Computed values

With SevenNet-l3i5 (machine-learned potential), we obtain for tetragonal CaPd2As2 (space group I4/mmm) (under biaxial strain of +3% in the (001) plane) an E_strain of 6.757 meV per atom and an average in-plane stress (σ_xx + σ_yy)/2 (tensile > 0) of 1.775 GPa.

Calculations on monoclinic GeSi2N4 (space group Cc) (uniaxial strain ∥ [001]: -2%) with HSE06@PBE yield a computed VBM–CBM gap of 4.93 eV.